Simulation summary

- reaction Rh(cod)(Cp)* → Rh(cyclo[CH2CH2CHCHCH2CHCHCH])(Cp)* + H* on Rh(111) precovered with 7.6 CO per nm², 1.57 nm² cell, cod: 1,5-cyclooctadiene: optB88-vdW//rev-vdW-DF2 (remark: the same calculation in rev-vdW-DF2 missed its lab check on clean surfaces' barriers; the barrier may be too high, as the path starts above the reactants' lowest state) activation barrier from the adsorbed reactant 0.92 eV, energy of the transition state less that on the clean surface, both relative to the gas -0.82 eV
- elementary step Ir(CH2CHCH2)(CO)3* → Ir(CH2CCH2)(CO)3* + H* on O-covered Ir(211) with 7.7 preadsorbed O atoms per nm², surface cell area 1.82 nm²: rev-vdW-DF2 (remark: this method missed its lab check on clean surfaces' barriers; an adsorbed state may be short-lived; it may split as it lands; the barrier may be too high, as the path starts above the reactants' lowest state) activation barrier from the adsorbed reactant 0.78 eV
- reaction Ru(EtCp)2* → Ru(EtCp)* + (EtCp)* on Ru(10-15) precovered with 11.8 H per nm², surface cell area 1.69 nm²: rev-vdW-DF2 (remark: this method missed its lab check on clean surfaces' barriers; an adsorbate's ring lies on the surface, and has nearly left its metal; an adsorbed state may be short-lived) activation barrier from the adsorbed reactant 0.55 eV
- elementary step CH3CH(CH3)OH* → CH3C(CH3)OH* + H* on O-covered Mo(110) with 10.7 preadsorbed O atoms per nm², surface cell area 1.12 nm²: r2SCAN+rVV10//rev-vdW-DF2 (remark: the same calculation in rev-vdW-DF2 missed its lab check on clean surfaces' barriers; the layer has a lower arrangement that the search missed) activation barrier from the adsorbed reactant 1.43 eV, energy of the transition state less that on the clean surface, both relative to the gas 0.19 eV